First-principles data

formula; space group; system; theory; remark; result
triclinic MoSe4W; P-1; Bi_Mo center, 1 in 4; PBE+rVV10L; doubtful; "cell spin magnetic moment 0.001 μB; maximum local spin moment 0.000 μB"
orthorhombic strontium iodide; Pnma; V_Sr^{0} center, 24-atom cell; DFT (PBE); doubtful: the moment doesn't fit the electron count, so bands are partly filled on this k-mesh; "cell spin magnetic moment 1.764 μB; maximum local spin moment 0.155 μB"
SiCO4; C2221; B substituting for C, 1 in 4; vdW-DF-cx; -; "cell spin magnetic moment 0.932 μB; maximum local spin moment 0.158 μB"
trigonal MoSSe3W; P3m1; V_W^{0} center, under -2% of biaxial strain in the (0001) plane, 24-atom cell; PBEsol0; doubtful: the moment doesn't fit the electron count, so bands are partly filled on this k-mesh; "cell spin magnetic moment 1.5 μB; maximum local spin moment 0.144 μB"
K4SnTe4; P-43m; As substituting for Te, 6.25% As; DFT (LDA); -; "cell spin magnetic moment 1 μB; maximum local spin moment 0.774 μB"
monoclinic Ge5Si9; C2; V_Si^{0} center (site 2 of 5), 28-atom cell; DFT (PBE); doubtful; "cell spin magnetic moment 0.465 μB; maximum local spin moment 0.035 μB"
orthorhombic Ba2O6TiZr; Pmm2; V_Ti^{0} center, 40-atom cell; DFT (PBEsol); -; "cell spin magnetic moment 4 μB; maximum local spin moment 0.643 μB"
N-melilite La2N4O3Si3; -; B_Si center (next to 4 N), 16.7% B; WC; -; "cell spin magnetic moment 0.944 μB; maximum local spin moment 0.121 μB"
orthorhombic NbO6Pb2Sc; Amm2; N_O center (next to 2 Sc), 8.33% N; DFT (PBEsol); -; "cell spin magnetic moment 0.943 μB; maximum local spin moment 0.417 μB"
β-germanium nitride; P6_3/m; N_i^{0} center, 42-atom cell; AM05; -; "cell spin magnetic moment 1 μB; maximum local spin moment 0.767 μB"
CrCl3; -; Ti substituting for Cr in a sheet, 1 in 8; revPBE; -; "cell spin magnetic moment 22 μB; maximum local spin moment 2.905 μB"
trigonal SSeTeZn3; P3m1; Bi_S center (site 2 of 2), 1 in 6; DFT (PBEsol); doubtful: the moment doesn't fit the electron count, so bands are partly filled on this k-mesh; "cell spin magnetic moment 0.508 μB; maximum local spin moment 0.067 μB"
siderite (FeCO3); R-3c; N substituting for O, 4.17% N; DFT (PBEsol); -; "cell spin magnetic moment 33 μB; maximum local spin moment 3.423 μB"
rhombohedral LaAlO3; R-3c; neutral Al vacancy, 40-atom cell; DFT (r2SCAN); -; "cell spin magnetic moment 3 μB; maximum local spin moment 0.223 μB"
SnSiS2Se2; C2; Cl substituting for Se, 25% Cl; RPBE; -; "cell spin magnetic moment 0.998 μB; maximum local spin moment 0.189 μB"
inverse perovskite strontium lithium hydride; Pm-3m; V_H^{0} center, 40-atom cell; DFT (PBEsol); -; "cell spin magnetic moment 1 μB; maximum local spin moment 0.030 μB"
cubic B4N3P; P-43m; V_P^{0} center, 64-atom cell; DFT (PBE); doubtful; "cell spin magnetic moment 0.417 μB; maximum local spin moment 0.024 μB"
beta-silicon nitride; P6_3/m; V_N^{0} center (site 2 of 2), 28-atom cell; optB86b-vdW; -; "cell spin magnetic moment 0.999 μB; maximum local spin moment 0.103 μB"
triclinic GeMg4N8Si2Sn; P1; Ga_Si center (site 1 of 2), 1 in 4; DFT (PBEsol); -; "cell spin magnetic moment 0.944 μB; maximum local spin moment 0.139 μB"
Bi2InSbTe6; -; Zr substituting for Bi (site 1 of 2) in a sheet, 1 in 4; DFT (r2SCAN); doubtful; "cell spin magnetic moment 0.333 μB; maximum local spin moment 0.091 μB"
tetragonal manganese chromite; I4_1md; S_O center (site 1 of 2), 1 in 16; r2SCAN+rVV10; -; "cell spin magnetic moment 0.000 μB; maximum local spin moment 4.387 μB"
S3SeSn2; -; V_Se^{0} center in a sheet, 36-atom cell; DFT (PBE); doubtful: the cell's symmetry or starting geometry may have kept it from a lower structure; "cell spin magnetic moment 0.457 μB; maximum local spin moment 0.021 μB"
naquite (iron monosilicide); -; Co_Fe center, 25% Co; DFT (LDA); doubtful: the moment doesn't fit the electron count, so bands are partly filled on this k-mesh; "cell spin magnetic moment 2.065 μB; maximum local spin moment 0.637 μB"
monoclinic Al4O8Sn; C2/m; Pb_Al center (6-fold site), 8.33% Pb; DFT (PBEsol); -; "cell spin magnetic moment 0.926 μB; maximum local spin moment 0.130 μB"
monoclinic GaInN2; Cm; C_N center (site 6 of 6), 1 in 18; DFT (PBE); -; "cell spin magnetic moment 0.996 μB; maximum local spin moment 0.286 μB"
calcite-type zinc carbonate; -; V_C^{0} center, 40-atom cell; DFT (PBEsol); -; "cell spin magnetic moment 4 μB; maximum local spin moment 0.996 μB"
cuprite (cuprous oxide); -; Hg_Cu center, 1 in 16; DFT (PBEsol); doubtful; "cell spin magnetic moment 0.160 μB; maximum local spin moment 0.024 μB"
monoclinic Mg3O4Zn; P2_1/m; N_O center (next to 3 Mg and 3 Zn), 1 in 16; DFT (PBE); doubtful; cell spin magnetic moment 1 μB
monoclinic Mg4O5Zn; C2/m; Li_Mg center (site 1 of 2), 12.5% Li; DFT (PBEsol); doubtful: the moment doesn't fit the electron count, so bands are partly filled on this k-mesh; "cell spin magnetic moment 0.662 μB; maximum local spin moment 0.085 μB"
monoclinic Mo4SSe3Te4; Pm; V_Se^{0} center (site 3 of 3), 24-atom cell; DFT (LDA); -; "cell spin magnetic moment 0.000 μB; maximum local spin moment 0.000 μB"
monoclinic AlAs4Ga3; Pm; Fe_Ga center (site 1 of 3), 1 in 12; DFT (PBEsol); doubtful: the moment doesn't fit the electron count, so bands are partly filled on this k-mesh; "cell spin magnetic moment 4.798 μB; maximum local spin moment 3.153 μB"
Na3LiAl4O8; C2; neutral Al vacancy (site 1 of 3), 32-atom cell; DFT (PBEsol); -; "cell spin magnetic moment 3 μB; maximum local spin moment 0.498 μB"